GGA-PBEsol predicts that Cd5HgTe6 in P31m has a longitudinal speed of sound in a polycrystal of 3.102 km/s, a transverse speed of sound in a polycrystal of 1.488 km/s and an elastic Debye temperature of 153.4 K.
PET-OMat-S (machine-learned potential) gives V6GeSn in Pm-3 a longitudinal speed of sound in a polycrystal of 5.307 km/s, a transverse speed of sound in a polycrystal of 2.284 km/s and an elastic Debye temperature of 315.6 K.
GGA-PBEsol predicts that nickel boride (Ni2B) in C2/m has a longitudinal speed of sound in a polycrystal of 6.955 km/s, a transverse speed of sound in a polycrystal of 3.505 km/s and an elastic Debye temperature of 569.3 K.
PET-OMat-S (machine-learned potential) gives ZrCu2Ga intermetallic in Fm-3m a longitudinal speed of sound in a polycrystal of 4.596 km/s, a transverse speed of sound in a polycrystal of 2.034 km/s and an elastic Debye temperature of 276.5 K.
MACE-MPA-0 (machine-learned potential) gives GaAl3AsP2Sb in Amm2 a longitudinal speed of sound in a polycrystal of 5.883 km/s, a transverse speed of sound in a polycrystal of 3.189 km/s and an elastic Debye temperature of 370.4 K.
GGA-PBEsol predicts that Nb10SnPb intermetallic in C2/m (remark: doubtful: it relaxed to a cell whose proportions differ from the given one's by over 8%) has a longitudinal speed of sound in a polycrystal of 5.073 km/s, a transverse speed of sound in a polycrystal of 2.396 km/s and an elastic Debye temperature of 305.2 K.
PET-MAD-S 1.6 (machine-learned potential) predicts that Nb6RuSn intermetallic in Pm-3 has a longitudinal speed of sound in a polycrystal of 4.908 km/s, a transverse speed of sound in a polycrystal of 2.394 km/s and an elastic Debye temperature of 306.4 K.
GGA-PBEsol gives AgCd2GaSe3S in Cm a longitudinal speed of sound in a polycrystal of 3.836 km/s, a transverse speed of sound in a polycrystal of 1.781 km/s and an elastic Debye temperature of 203.5 K.
GGA-PBEsol gives Ga3AlBP5 in Imm2 a longitudinal speed of sound in a polycrystal of 6.904 km/s, a transverse speed of sound in a polycrystal of 4.004 km/s and an elastic Debye temperature of 502.0 K.
GGA-PBEsol gives Ca2SnSeS2 in C2 a longitudinal speed of sound in a polycrystal of 5.088 km/s, a transverse speed of sound in a polycrystal of 2.894 km/s and an elastic Debye temperature of 332.0 K.
EAM (force field) gives WPdNi4 intermetallic in F-43m a longitudinal speed of sound in a polycrystal of 5.029 km/s, a transverse speed of sound in a polycrystal of 2.527 km/s and an elastic Debye temperature of 363.6 K.
GGA-PBEsol predicts that indium gold antimonide (InAuSb2) in Cmmm has a longitudinal speed of sound in a polycrystal of 2.860 km/s, a transverse speed of sound in a polycrystal of 1.298 km/s and an elastic Debye temperature of 147.8 K.